DFT results

## 32 nm of Si with 1×10²¹ cm⁻³ P on 5×10¹⁸ cm⁻³ B, after 0.001 s at 1180 °C
r2SCAN solubility by mass action in a pair-diffusion simulation results
active surface dopant concentration Ns: 27.7 10¹⁹ cm⁻³

## 30 nm of Ge with 2×10²⁰ cm⁻³ P on 1×10¹⁷ cm⁻³ Ga, after 10000 s at 580 °C
VASP (PBE) results
active surface dopant concentration Ns: 3.91 10¹⁹ cm⁻³

## 32 nm Si:P ([P] = 4×10²⁰ cm⁻³) on Si:In ([In] = 5×10¹⁷ cm⁻³) after a 1188 °C/0.001 s anneal
r2SCAN solubility by mass action in a pair-diffusion simulation results
active surface dopant concentration Ns: 26.8 10¹⁹ cm⁻³

## 60 nm Ge:Ga ([Ga] = 3×10²⁰ cm⁻³) on Ge:Sb ([Sb] = 1×10¹⁷ cm⁻³) after a 700 °C/200 s anneal
VASP (LDA) results
active surface dopant concentration Ns: 27.5 10¹⁹ cm⁻³